Calculated properties

Compound & Space group & Functional & Lattice constant a [Å] & Lattice constant c [Å] \\
\hline
Zn$_{3}$InAlO$_{6}$ & R3m, #160 & r²SCAN & 3.249 & 41.28 \\
B$_{2}$AlAsSb$_{2}$ & P3m1, #156 & PBEsol & 3.785 & 9.448 \\